DFT results

In the lab, CsBr (Pm-3m) shows a static permittivity of 6.5 (298 K, at 2 MHz). At the GGA-PBEsol level, rock-salt CsBr in Fm-3m shows a static dielectric constant of 5.7.
According to GGA-PBE, Cs2NiF6 in Fm-3m has a static dielectric constant of 5.5.
At the GGA-PBE level, orthorhombic ordered Ge0.5Si0.5O2 in Cmmm (shear strain of +4.5% between the [010] and [100] directions) shows a static dielectric constant of 13.5.
According to GGA-PBEsol, monoclinic TiSi2O6 in C2 (ε_biax = -1% in the (100) plane) has a static dielectric constant of 5.6.
At the GGA-PBE level, cubic CdAl2Te4 in Fd-3m (remark: doubtful) shows a static dielectric constant of 17.1.
In experiments on unstrained InP (cubic, F-43m), the static permittivity is 12.4. At the r2SCAN meta-GGA level, WZ InP (under uniaxial strain of +2% in the [0001] direction, other dimensions fixed) (remark: doubtful) shows a static dielectric constant of 12.6.
At the r2SCAN meta-GGA level, trigonal MgGeN2 in P3m1 (remark: doubtful) shows a static dielectric constant of 10.2.
At the GGA-PBEsol level, α-quartz BeF2 (ε_biax = -0.75% in the (0001) plane) shows a static dielectric constant of 3.5.
At the GGA-PBEsol level, rhombohedral ordered MgGe0.5Si0.5O3 in R3 shows a static dielectric constant of 10.1.
According to PBE+D3(BJ), hexagonal ordered W0.5Mo0.5SeTe in P-6m2 (ε_biax = -2.25% in the (0001) plane) (remark: doubtful) has a static dielectric constant of 18.1.
At the GGA-PBE level, Al3InAs4 in P-43m (+1% uniaxial strain along [110]) (remark: doubtful) shows a static dielectric constant of 13.2.
At the GGA-PBEsol level, ZrSiC2 in R3m (remark: doubtful) shows a static dielectric constant of 20.8.
At the GGA-PBEsol level, rhombohedral ordered CdGe0.5Si0.5O3 in R3 (under uniaxial strain of +2.4% in the [0001] direction, other dimensions fixed) shows a static dielectric constant of 14.4.
At the DFT-LDA level, rhombohedral ordered Sc0.5In0.5N in R-3m shows a static dielectric constant of 40.6.
According to PBE+D3(BJ), hexagonal ordered W0.5Mo0.5Se2 in P-6m2 (ε_biax = +1.6% in the (0001) plane) (remark: doubtful) has a static dielectric constant of 14.2.
According to GGA-PBEsol, ScAl3O6 in R-3 has a static dielectric constant of 12.3.